DFT results

- ScAuSi [No. 187]: HSE06+SOC carrier concentration n = p in the undoped material at 300 K 2.5e+20 cm⁻³, carrier concentration n = p in the undoped material at 600 K 2.9e+20 cm⁻³, carrier concentration n = p in the undoped material at 900 K 3.6e+20 cm⁻³
- In2Se5 [No. 9]: r2SCAN+SOC carrier concentration n = p in the undoped material at 900 K 1.6e+16 cm⁻³
- Hf2TiS6 [No. 12]: HSE06+SOC carrier concentration n = p in the undoped material at 600 K 9.4e+14 cm⁻³, carrier concentration n = p in the undoped material at 900 K 1.1e+17 cm⁻³
- Pd3V2S8 [No. 164]: HSE06+SOC carrier concentration n = p in the undoped material at 900 K 8.5e+15 cm⁻³
- vanadium nitride (VN) [No. 109]: HSE06+SOC carrier concentration n = p in the undoped material at 300 K 2.6e+16 cm⁻³, carrier concentration n = p in the undoped material at 600 K 2.4e+18 cm⁻³, carrier concentration n = p in the undoped material at 900 K 1.6e+19 cm⁻³
- TaO2 [I41/a]: r2SCAN+SOC (remark: The undoped crystal's own electrons and holes change the coefficient by 10 μV/K or more up to 10¹⁹ per cm³ at 600 K and up to 10²⁰ at 900 K, and the second set's often at heavier doping and lower temperature too. Those values, of which some even have their sign reversed, hang on the gap, and on giving electrons and holes the same relaxation time. r2SCAN usually makes a gap too narrow. HSE06 gives these bands a gap of 1.32 eV; The holes are so heavy that they may hop rather than move in bands, which the calculation assumes) carrier concentration n = p in the undoped material at 600 K 1.6e+18 cm⁻³, carrier concentration n = p in the undoped material at 900 K 2.6e+19 cm⁻³
- chalcopyrite AgGaSe2 [I-42d]: HSE06+SOC carrier concentration n = p in the undoped material at 900 K 3.3e+15 cm⁻³
- ZnSc2Se4 [No. 227]: r2SCAN+SOC (remark: The undoped crystal's own electrons and holes change the coefficient by 10 μV/K or more up to 10¹⁸ per cm³ at 600 K and up to 10¹⁹ at 900 K, and the second set's often at heavier doping and lower temperature too. Those values, of which some even have their sign reversed, hang on the gap, and on giving electrons and holes the same relaxation time. r2SCAN usually makes a gap too narrow. HSE06 gives these bands a gap of 0.85 eV) carrier concentration n = p in the undoped material at 300 K 4.7e+15 cm⁻³, carrier concentration n = p in the undoped material at 600 K 5.9e+17 cm⁻³, carrier concentration n = p in the undoped material at 900 K 4e+18 cm⁻³
- CuGe2P3 [No. 9]: r2SCAN+SOC (remark: The undoped crystal's own electrons and holes change the coefficient by 10 μV/K or more up to 10¹⁸ per cm³ at 300 K, up to 10¹⁹ at 600 K and up to 10²⁰ at 900 K, and the second set's often at heavier doping and lower temperature too. Those values, of which some even have their sign reversed, hang on the gap, and on giving electrons and holes the same relaxation time. r2SCAN usually makes a gap too narrow. HSE06 gives these bands a gap of 0.64 eV) carrier concentration n = p in the undoped material at 300 K 1.8e+17 cm⁻³, carrier concentration n = p in the undoped material at 600 K 3.7e+18 cm⁻³, carrier concentration n = p in the undoped material at 900 K 1.5e+19 cm⁻³
- LiPrGe [No. 189]: HSE06 carrier concentration n = p in the undoped material at 300 K 5.3e+18 cm⁻³, carrier concentration n = p in the undoped material at 600 K 2.5e+19 cm⁻³, carrier concentration n = p in the undoped material at 900 K 6.5e+19 cm⁻³
- ordered Sr0.5Ca0.5As [No. 189]: HSE06+SOC carrier concentration n = p in the undoped material at 300 K 3.3e+14 cm⁻³, carrier concentration n = p in the undoped material at 600 K 2.6e+17 cm⁻³, carrier concentration n = p in the undoped material at 900 K 3.2e+18 cm⁻³
- V2MoO8 [Cmm2]: r2SCAN+SOC (remark: The undoped crystal's own electrons and holes change the coefficient by 10 μV/K or more up to 10¹⁸ per cm³ at 900 K, and the second set's often at heavier doping and lower temperature too. Those values hang on the gap, and on giving electrons and holes the same relaxation time. r2SCAN usually makes a gap too narrow. HSE06 gives these bands a gap of 2.12 eV) carrier concentration n = p in the undoped material at 600 K 4.6e+15 cm⁻³, carrier concentration n = p in the undoped material at 900 K 3.6e+17 cm⁻³
- As2Se2S [R3m]: r2SCAN+SOC (remark: The undoped crystal's own electrons and holes change the coefficient by 10 μV/K or more up to 10¹⁸ per cm³ at 600 K and up to 10¹⁹ at 900 K, and the second set's often at heavier doping and lower temperature too. Those values hang on the gap, and on giving electrons and holes the same relaxation time. r2SCAN usually makes a gap too narrow. HSE06 gives these bands a gap of 0.97 eV) carrier concentration n = p in the undoped material at 600 K 9.6e+16 cm⁻³, carrier concentration n = p in the undoped material at 900 K 2.3e+18 cm⁻³
- GST124 (GeSb2Te4) [No. 55]: HSE06+SOC carrier concentration n = p in the undoped material at 300 K 1.6e+16 cm⁻³, carrier concentration n = p in the undoped material at 600 K 1.9e+18 cm⁻³, carrier concentration n = p in the undoped material at 900 K 1.3e+19 cm⁻³
- naldrettite (Pd2Sb): HSE06+SOC carrier concentration n = p in the undoped material at 300 K 1e+21 cm⁻³, carrier concentration n = p in the undoped material at 600 K 1.1e+21 cm⁻³, carrier concentration n = p in the undoped material at 900 K 1.2e+21 cm⁻³
- BiScSe3 [R3m]: HSE06+SOC carrier concentration n = p in the undoped material at 300 K 3.4e+13 cm⁻³, carrier concentration n = p in the undoped material at 600 K 4.8e+16 cm⁻³, carrier concentration n = p in the undoped material at 900 K 7.6e+17 cm⁻³